[r2SCAN] planar-constrained hexagonal h-AlN doped with Hf on 6.25% of cation sites and charge-balanced by 2.08% cation vacancies, clamped to the wurtzite phase's (0001) plane at +2% biaxial strain, one quasi-random Al44Hf3N48 cell (remark: not checked against measurements): energy relative to the wurtzite film = 230.7 meV per formula unit
[r2SCAN+rVV10] clean GaN (10-10), reaction PH3(g) → PH2* + H* (dissociative adsorption; PH2 goes to the Ga atom and H to the N atom) at two top atoms that face each other across a trough (bare Ga and bare N), 1.32 nm² cell: length of the new P-Ga bond in the product = 2.35 Å, length of the new H-N bond in the product = 1.03 Å
[r2SCAN] H_i in amorphous SnO2, 156-atom sample no. 3 (remark: a learned potential made the glass; not checked against measurements): mean energy over all O sites, relative to the most stable form found (charge +1) = 0.97 eV, standard deviation of the energy over all O sites (charge +1) = 0.44 eV
[r2SCAN ΔSCF] amorphous GaZnO_x (Ga/Zn = 1/1), Zn atom (with a share of the trapped electrons; neighbours O at 1.90 and 2.09 Å; nearest metal Zn at 2.62 Å; 1.56 Å from the defect) at an O vacancy (charge 0; the missing O was bonded to 1 Ga and 3 Zn; nearest metals Zn at 1.6 Å, Zn at 1.6 Å, Zn at 1.9 Å, Ga at 2.2 Å and Ga at 3.2 Å) (remark: not checked against measurements; a learned potential made the glass): core-level Zn 2p binding-energy shift (relative to its element's mean in the defect-free film) = 0.54 eV